DFT results

Formula, Symmetry, Case, Method, Result
MoCo2B4, Immm, "(001) surface plane, 18.5 Å thick film", PBEsol, avg. NN distance rNN 1.925 Å; z_max − z_min of the slab's atomic positions 16.78 Å; shortest interatomic distance 1.782 Å
Pt2SnSi, Pmn21, "(100) surface plane, 3.6 Å thick film", PBEsol, surface energy per unit area 1.10 J/m2